First-principles data

amorphous InGaZnO4 (cooled at 3 K/ps), O atom (bonded to 1 In, 1 Ga and 2 Zn; 3.31 Å from the defect) at an O vacancy (charge 0; the missing O was bonded to 1 In, 1 Ga and 1 Zn; nearest metals Ga at 1.5 Å, Zn at 1.8 Å, In at 1.8 Å, In at 3.4 Å and Zn at 3.4 Å) / r2SCAN (remark: not checked against measurements; a learned potential made the glass; with the core hole its sign may differ) / O 1s XPS binding energy shift (initial-state approximation) referenced to the mean of all O sites in the defect-free film: 0.61 eV / initial-state chemical shift of the O 1s XPS binding energy from the same atom's defect-free value: 0.10 eV